First-principles data

Formula & Symmetry & System & Method & Remark & Largest spin moment on one atom [μB] \\
\hline
CrLiSe2 & - & slab cut parallel to the (11-20) plane, parent-cubic {110} orientation, thickness of about 7 Å, with replacement of the outermost lithium by sodium & r2SCAN & - & 3.124 \\
NiCs2Br5 & I4mm & (100) surface, 11.3-Å-thick slab & r2SCAN & - & 0.949 \\
YMn2PN & Cmcm & (100) surface, 3.6 Å film & HSE12s & - & 4.127 \\
VCs2F4 & I4/mmm & (100) surface, 4.2-Å-thick slab & HSE06 & not the ground state & 2.394 \\